SrCa3Rh [P-1], (001) surface, slab thickness = 21.1 Å
functional: DFT-PBEsol
surface energy per unit area: 0.52 J/m2

LaTeO4F [C2/m], (110) surface, slab thickness = 11.8 Å
functional: hybrid DFT (HSE06)
surface energy per unit area: 0.45 J/m2

ScZrTi2P2 [I4mm], (100) surface, slab thickness = 7.3 Å
functional: DFT (LDA)
remark: doubtful: it includes the strain energy of another functional's geometry
surface energy per unit area: 2.28 J/m2

IrNiO4 [I4_1md], (110) surface, slab thickness = 8.8 Å
functional: SevenNet-l3i5 (machine-learned potential)
surface energy per unit area: 0.88 J/m2

Cu5Ge [C2/m], (100) surface, slab thickness = 3.8 Å
functional: hybrid DFT (HSE06)
remark: doubtful: it includes the strain energy of another functional's geometry
surface energy per unit area: 1.40 J/m2

Ta2Ge [I4/mcm], (101) surface, 6.0 Å film
functional: r²SCAN+D3(BJ)
surface energy per unit area: 2.69 J/m2

Ca3Y [P4/nmm], (101) surface, slab thickness = 11.1 Å
functional: r²SCAN+SOC
remark: doubtful: it includes the strain energy of another functional's geometry
surface energy per unit area: 0.65 J/m2

Ti2Nb2In [C2/m], (010) surface, slab thickness = 11.1 Å
functional: PET-OMAD-S (machine-learned potential)
surface energy per unit area: 1.81 J/m2

Mg6S5Se [C2/m], (010) surface, slab thickness = 5.5 Å
functional: hybrid DFT (HSE06)
surface energy per unit area: 1.16 J/m2

Ni2B (dinickel boride) [Fm-3m], (110) surface, slab thickness = 8.5 Å
functional: DFT-PBEsol
surface energy per unit area: 2.43 J/m2

TiSe2 (titanium(IV) selenide) [Fd-3m], (001) surface, slab thickness = 12.6 Å
functional: HISS
remark: doubtful: it includes the strain energy of another functional's geometry
surface energy per unit area: 0.35 J/m2

Ti2InN [R-3m], (11-20) surface, slab thickness = 4.6 Å
functional: DFT-PBEsol
surface energy per unit area: 1.95 J/m2

Li2PtH6 [Fm-3m], (111) surface, 7.6 Å film
functional: hybrid DFT (HSE06)
surface energy per unit area: 0.14 J/m2

MgLa2Y [I-4m2], (100) surface, 4.9 Å film
functional: DFT-PBEsol
surface energy per unit area: 0.85 J/m2

Co3CuAl4 [P2/m], (110) surface, slab thickness = 4.6 Å
functional: DFT-PBEsol
surface energy per unit area: 1.83 J/m2

Y3PdZn3Ge2 [P-62m], (10-10) surface, slab thickness = 11.8 Å
functional: DFT-PBEsol
surface energy per unit area: 1.48 J/m2

TaPd [P4/nmm], (100) surface, slab thickness = 8.2 Å
functional: CHGNet 0.3.0 (machine-learned potential)
surface energy per unit area: 1.76 J/m2

Sc3Au2Cu [P4/mmm], (101) surface, slab thickness = 12.6 Å
functional: PET-OMat-S (machine-learned potential)
surface energy per unit area: 1.29 J/m2

FeRhPd [P4/nmm], (110) surface, slab thickness = 3.8 Å
functional: HSE12
remark: doubtful: it includes the strain energy of another functional's geometry
surface energy per unit area: 1.73 J/m2

VMo4Ir5 [P4/mmm], (110) surface, slab thickness = 7.7 Å
functional: r²SCAN+SOC
remark: doubtful: it includes the strain energy of another functional's geometry
surface energy per unit area: 3.31 J/m2

Cu3SbTe4 [I-42m], (100) surface, slab thickness = 15.1 Å
functional: HISS
remark: doubtful: it includes the strain energy of another functional's geometry
surface energy per unit area: 0.54 J/m2

ZrIn2Al [I4/mmm], (100) surface, slab thickness = 4.1 Å
functional: DFT (LDA)
remark: doubtful: it includes the strain energy of another functional's geometry
surface energy per unit area: 1.54 J/m2

Ca2RuRhO6 [C2/m], (110) surface, 8.9 Å film
functional: SevenNet-0 (machine-learned potential)
surface energy per unit area: 1.13 J/m2

VTa2NbC4 [R3m], (11-20) surface, slab thickness = 6.2 Å
functional: PET-MAD-S 1.6 (machine-learned potential)
surface energy per unit area: 3.44 J/m2

CoNiSi [Pnma], (110) surface, slab thickness = 7.3 Å
functional: HSE03
remark: doubtful: it includes the strain energy of another functional's geometry
surface energy per unit area: 0.94 J/m2

Tl2PtCl6 [Fm-3m], (111) surface, 22.4 Å film
functional: DFT-PBEsol
surface energy per unit area: 0.06 J/m2

ZrVGe [I4/mmm], (001) surface, 7.2 Å film
functional: DFT-PBEsol
surface energy per unit area: 1.87 J/m2

Ca2AgCu2 [C2/c], (010) surface, slab thickness = 11.1 Å
functional: HSEsol
remark: doubtful: it includes the strain energy of another functional's geometry
surface energy per unit area: 0.84 J/m2

CoPd [P-3m1], (10-10) surface, slab thickness = 4.6 Å
functional: DFT-PBEsol
remark: doubtful: the cells may differ in a second way, such as a distortion that only some of them made, so their differences needn't come from the stated change
surface energy per unit area: 2.09 J/m2

FeSbSe [P2_1/c], (010) surface, slab thickness = 12.1 Å
functional: DFT (r2SCAN)
surface energy per unit area: 0.98 J/m2

RuCoGaGe [F-43m], (110) surface, 10.4 Å film
functional: DFT (LDA)
remark: doubtful: it includes the strain energy of another functional's geometry
surface energy per unit area: 1.50 J/m2

TaCrAlC [P63mc], (10-10) surface, 5.1 Å film
functional: PET-OMat-S (machine-learned potential)
surface energy per unit area: 2.46 J/m2